Computed values

BaCa2Sn [Cmcm] | PBEsol | min. optical phonon freq. at Γ (imag. as negative): 50.33 cm-1
tetragonal MgIn<sub>2</sub>Po<sub>4</sub> [#121] | PBEsol | min. optical phonon freq. at Γ (imag. as negative): 35.39 cm-1